{"compound": "Nb₆FeSn₂", "space_group": "P31m", "system": "Sb-on-Sn substitution, 1 out of 6", "method": "r²SCAN", "density of states within about 0.4 eV of the Fermi level [states/eV per atom]": 0.694}
{"compound": "MgHfPtZn", "space_group": "F4̄3m", "system": "(110) facet, 9.1 Å thick", "method": "PBEsol", "density of states within about 0.2 eV of the Fermi level [states/eV per atom]": 0.608}
{"compound": "Ag₂In", "space_group": "Cmcm", "method": "PBEsol", "volume [Å³ per atom]": 18.3}
{"compound": "pyrite PtN₂", "method": "MN15", "calculated widest gap near the Fermi level [eV]": 4.211, "calculated gap between filled and empty levels [eV]": 4.211}